DFT results

V2BC (Cmcm) was studied in GGA-PBEsol, where its rigidity modulus equals 196 GPa and its Young's modulus equals 480 GPa.

LaHo₃S₆ (P2₁/m) was studied in r²SCAN, where its rigidity modulus equals 37 GPa and its Young's modulus equals 96 GPa.

Within r2SCAN+rVV10, ZnBeTe₂ (P4̄m2) is found to have a rigidity modulus of 32 GPa and a Young's modulus of 81 GPa.

Y₅Bi₄Se (R3̄m) was studied in r2SCAN+rVV10, where its rigidity modulus equals 39 GPa and its Young's modulus equals 98 GPa.

Mg₂VO₃ (P3̄m1) was studied in r²SCAN, where its rigidity modulus equals 126 GPa and its Young's modulus equals 304 GPa.

Within r2SCAN+rVV10, ordered Mg₀.₇₅Zn₀.₂₅O (Pmn2₁) is found to have a rigidity modulus of 47 GPa and a Young's modulus of 125 GPa.

ordered Ag₂Te₀.₅Se₂.₅ (Pm) was studied in r2SCAN+rVV10, where its rigidity modulus equals 11 GPa and its Young's modulus equals 31 GPa.

CaPb₂RuO₆ (R3̄) was studied in r²SCAN, where its rigidity modulus equals 43 GPa and its Young's modulus equals 114 GPa.